Calculations on ordered Zr0.25Hf0.75Si in Pm with PBE yield a mean distance from the Hf site to its 7 nearest neighbours of 2.765 Å.
With LDA, we obtain for HfTiSiGe in Pm a mean distance from the Hf site to its 7 nearest neighbours of 2.701 Å.
With PBEsol, we obtain for HfNbNO3 in P21 (remark: doubtful) a mean distance from the Hf site to its 7 nearest neighbours of 2.142 Å.